Computed values

- α-cristobalite SiO₂(101) slab with single (Q3) silanols at a coverage of 4.9 nm⁻², surface O atom (bonded to Si, and to Si of the adsorbate; 0.1 Å above the adsorbate-free surface's top heavy atom) beside the adsorbed product of the step O-H* + Si2Cl6 → O-Si(SiCl3)Cl2* + HCl (SiCl3 = trichlorosilyl), at a coverage of 0.61/nm²: HSE06 ΔSCF on r²SCAN+rVV10 geometries (remark: its lab check passed, but had no case like this; the product may have lower forms) O 1s binding energy (referenced to the vacuum level of the adsorbate-free surface, calibrated to one measured line) 538.20 eV, O 1s CLS relative to the substrate component 0.25 eV
- gas-phase reaction MoO2Cl2 + C6H5OH → MoO(OC6H5)(OH)Cl2, second reactant: a molecular model of a phenolic hydroxyl; surface modeled: an oxidised carbon mask, or a resist: PBE0-D3(BJ)//ωB97X-D3(BJ) (remark: not checked against measurements) 298 K reaction enthalpy -26.7 kJ mol⁻¹
- the gas-phase ion-pair formation e⁻ + GaHMeCl → GaHMe⁺ + Cl⁻ + e⁻: ωB97M-V//ωB97X-D3(BJ) (remark: not checked against measurements) thermochemical threshold Eth(0 K) 7.44 eV
- aqueous conversion of [Ni(C2H3O2)2(H2O)3] (distorted octahedral, triplet, ligand bound by 3 carboxyl O) to [Ni(C2H3O2)2(H2O)2] (octahedral, triplet, ligand bound by 4 carboxyl O), balanced by liquid water; ligand, in any protonation state: acetate: LC-ωPBE-D3(BJ)/SMD//B3LYP-D4 with no outer waters (remark: not checked against measurements) standard Gibbs energy change at 25 °C -0.2 kJ mol⁻¹
- cubic Ca1 Li2 (#227), cell and coordinates from the r²SCAN meta-GGA: LAK + Boltzmann transport with a constant mean free path (remark: the same calculation in r2SCAN missed its lab check) ordinary Hall effect (OHE) coefficient at 295 K (weak field, negative for electrons) -1.38 ×10⁻¹⁰ m³/C
- C₂H₄ on (2×1) Si₀.₅Ge₀.₅(100) with the dimer dangling bonds saturated by chlorine, one Cl per dimer atom, coverage 0.82 per nm², reacted: 1 of its C on 1 Ge, 1 of its C on 1 Si, inserted into a surface bond, and in the surface 1 Ge-Si bond opened: RPBE-D3//r²SCAN+rVV10 (remark: not checked against measurements; one random arrangement of the alloy; other products may be lower) reactive adsorption energy E_ads vs. gas-phase adsorbate (more negative = stronger binding) -0.24 eV
- the gas-phase reaction BH2OH → BHOH + H: ωB97M-V//PBE0-D3(BJ) (remark: not checked against measurements) ΔH_298K of reaction 438.4 kJ mol⁻¹
- SiI2N(C(CH3)(NCH3))(CH3) adsorbed on Si-terminated NiSi2(111): r²SCAN+rVV10//rev-vdW-DF2 (remark: the same calculation in rev-vdW-DF2 missed its lab check) formation energy relative to CH₄(g), NH₃(g), SiH₄(g), HI(g) and H₂(g) 1.40 eV
- AsOCl₃⁺ → AsOCl₂⁺ + Cl (gas phase): ωB97M-V//ωB97X-D3(BJ) (remark: not checked against measurements) dissociation energy at 0 K 1.88 eV
- amorphous In-Ga-O with In:Ga = 1:1, In atom (neighbours O at 2.12, 2.19, 2.20 and 2.33 Å; nearest metal Ga at 3.12 Å; 1.99 Å from the defect) with the most spin in its sphere at an O vacancy (charge +1; the missing O was bonded to 2 In and 1 Ga; nearest metals In at 2.0 Å, In at 3.0 Å, Ga at 3.1 Å, Ga at 3.2 Å and Ga at 3.3 Å): HSE06 on r²SCAN geometries (remark: a learned potential made the glass; this form is never the stable one in HSE06) s-projected atomic spin population (PAW sphere) 0.268 electrons, p-projected spin density integrated over the atomic PAW sphere 0.093 electrons, on-site d spin population (PAW sphere) 0.000 electrons
- clean (001) surface of C54-type TiSi₂, reaction Ru(chd)(CO)3 → C9H7O3Ru* + H* (by C-H scission; Ru(chd)(CO)3 = tricarbonyl(1,3-cyclohexadiene)ruthenium), simulation cell cross-section 1.57 nm²: rev-vdW-DF2//r²SCAN+rVV10 (remark: not checked against measurements; the product is barely a minimum; the slab has a lower form) adsorbed-product state energy with respect to the isolated reactants -2.09 eV
- interstitial H in amorphous In-Ga-Zn oxide (In:Ga:Zn = 1:1:4), charge 0, with H bonded to Zn at 1.71 Å, In at 1.98 Å, and 2.46 Å from the nearest O: r2SCAN (remark: a learned potential made the glass) H Bader charge -0.33 e
- bare Ru(0001), reaction HfCp(NMe2)3 → Hf(C5H5)(NMe2)2* + NMe2* (HfCp(NMe2)3 = (cyclopentadienyl)tris(dimethylamido)hafnium) at a full inhibitor layer of benzaldehyde (bound by benzaldehyde → C7H5O* + ½ H2; 2.5 per nm²), less one molecule per cell,, 1.57 nm² cell: r²SCAN+rVV10 d(Hf–N) of the reacting pair at the TS 3.14 Å, d(N–Ru) of the reacting pair at the TS 2.16 Å
- bare TiN(100), Ti atom (bonded to 4 Cl, and to N of the surface) of intact adsorbed TiCl4, coverage 0.86 per nm²: r²SCAN ΔSCF on r²SCAN+rVV10 geometries (remark: its lab check passed, but had no case like this; less sure for a transition metal in a compound) Ti 2p3/2 CLS relative to the substrate component 0.11 eV, Ti 2p3/2 core-level shift excluding final-state screening, relative to the same line of the substrate 0.44 eV, final-state contribution to the Ti 2p3/2 core-level shift relative to the substrate peak -0.33 eV
- gas-phase dissociative ionization e⁻ + Si(OMe)2(OtBu) → Si(OMe)2 + OtBu⁺ (rearranged) + 2 e⁻: B2GP-PLYP-D3(BJ)//ωB97X-D3(BJ) (remark: not checked against measurements) thermochemical threshold Eth(0 K) 8.77 eV
- gaseous GaH(OMe), name: hydrido(methoxo)gallium: CCSD(T)//ωB97X-D3(BJ) (remark: not checked against measurements) IP_vert 8.05 eV, adiabatic IE 7.06 eV, EA_v 1.09 eV, electron affinity E(optimized neutral) − E(optimized anion) 1.53 eV, VDE (anion) 1.94 eV
- amorphous In-Ga-Zn-O (In:Ga:Zn = 4:2:3), O atom (bonded to 3 In at 2.08 to 2.09 Å), pristine, quenched model 5: r2SCAN (remark: such values missed their lab check; a learned potential made the glass) NQCC C_Q for ¹⁷O 4.95 MHz, η (EFG) 0.72
- a free-standing (011) film of 7 cation layers cut from monoclinic (P21/c) Hf0.5Zr0.5O2, Hf and Zr in alternate planes, bare: r²SCAN+rVV10 (remark: not checked against measurements) surface energy γ (mean of both faces) 2.03 J/m^2, ΔE vs. bulk monoclinic (P21/c) 681.7 meV per cation, abs. face-to-face vacuum-level offset 0.40 eV
- InGaZnO₄ in the amorphous phase, O atom (bonded to 1 In, 1 Ga and 1 Zn; to 1 In, 1 Ga and 2 Zn without the defect; 2.64 Å from the defect) at an O vacancy (charge 0; the missing O was bonded to 1 In, 1 Ga and 1 Zn; nearest metals Zn at 1.6 Å, Ga at 1.9 Å, In at 1.9 Å, Ga at 2.6 Å and Ga at 3.0 Å): r2SCAN (remark: such values missed their lab check; a learned potential made the glass; the sign means little, as η is near 1) NQCC C_Q for ¹⁷O 3.29 MHz, η (EFG) 0.93
- an isolated pair of neutral Zr and Ag atoms, lowest electronic state found, positive if the Ag end is positive: scalar-relativistic r²SCAN electric dipole moment μ(r = 2.2 Å) -1.88 D, electric dipole moment μ(r = 2.4 Å) -1.89 D
- a single Cl adatom on Mo(110): r²SCAN+rVV10 minimum adatom–Mo distance in the ground-state adsorption geometry 2.50 Å, adsorption height at the most stable site, measured from the clean surface's topmost atom 1.93 Å, q_Bader at the most stable adsorption site -0.64 e, adatom local spin magnetic moment, magnitude, by Hirshfeld analysis at the energetically most favourable site 0.00 Bohr magnetons
- Si(100)-2×1 fully covered by Br-Si-Si-Br dimers, one impact of a neutral 25 eV Ar atom, incident along the normal, aimed at a point 0.1 Å from the highest atom, which is Br, on a line that passes 0.10 Å from Br 2.1 Å above the top and 0.70 Å from Si at the top, slab at 0 K, depths below the host's highest atom, negative above it: r²SCAN molecular dynamics (remark: one trajectory, not a mean) nearest-neighbor distance of the projectile at t = 1.2 fs 3.88 Å, nearest-neighbor distance of the projectile at t = 7.1 fs 3.23 Å, nearest-neighbor distance of the projectile at t = 13 fs 2.58 Å, nearest-neighbor distance of the projectile at t = 19.2 fs 1.95 Å, nearest-neighbor distance of the projectile at t = 26.8 fs 1.56 Å, nearest-neighbor distance of the projectile at t = 33.9 fs 1.99 Å
- adsorption of Rh(acac)3 on hydroxylated α-Al₂O₃(0001) carrying 15.3 bridging OH per nm², molecular adsorbate, areal density 0.73 nm⁻²: r²SCAN+rVV10 net QTAIM charge of the adsorbate -0.01 e, change in vacuum level on adsorption -0.18 eV
- SiI3N(C(CH3)(NCH3))(CH3) adsorbed on Ru/Si-terminated CsCl-type RuSi(110): detailed balance with unit sticking on r²SCAN+rVV10//rev-vdW-DF2 (remark: the same calculation in rev-vdW-DF2 missed its lab check on binding energies; a lower, chelated state may have been missed) log10 of the thermal desorption rate constant k_des in s⁻¹ at 200 °C 7.0, log10 of the thermal desorption rate constant k_des in s⁻¹ at 300 °C 9.3, log10 of the thermal desorption rate constant k_des in s⁻¹ at 400 °C 10.9